Calculated properties

Crystal	Method	Result
ZnxCd1−xTe (x = 0.3125)–InSb heterointerface grown on InSb(110)	HSE06 + SOC	hole barrier from the first layer into the second -0.669 eV; calculated first layer's gap 1.22 eV; calculated second layer's gap 0.0771 eV
SrCO3(101) (Pnma)/BiVO4(010) (C2/c) heterojunction	r²SCAN+rVV10 with HSE06 band edges	valence offset (film less substrate) 0.131 eV; conduction offset (film less substrate) 3.39 eV